Computed values

At the DFT (PBEsol) level, Cl on Si(111) shows a grafting energy of -0.621 eV per site.